tetragonal Cd2Zn3Te5 (I-4m2), on the lattice of Mg2Zn3Te5 / MACE-MPA-0 (machine-learned potential) (remark: without LO-TO splitting) / ω_max(Γ): 182 cm-1
GaAl2N3 (P4/nmm), +2.4% biaxial strain in the (110) plane / DFT-PBEsol (remark: without LO-TO splitting) / ω_max(Γ): 751 cm-1
orthorhombic Cu2ZnSnS2Te2 (Fmm2), at 4 GPa / PET-OMat-S (machine-learned potential) (remark: without LO-TO splitting) / ω_max(Γ): 294 cm-1
ZrMoC2 (R3m) / DFT-PBEsol (remark: without LO-TO splitting) / ω_max(Γ): 706 cm-1